Computed values

Within r²SCAN, 4H-SiC, doped with 10^17.8 cm⁻³ Al, grown at 1600 °C with anion share 1 and 10^−1 bar of hydrogen, annealed at 1200 °C (remark: hydrogen from H2 or its compound with the anion, whichever gives it the lower chemical potential) is found to have a log₁₀ of the valence-band hole concentration in cm⁻³ of 17.31, an acceptor level measured from the valence-band edge of 0.160 eV and a supersaturation expressed as a chemical potential difference of -1.46 eV.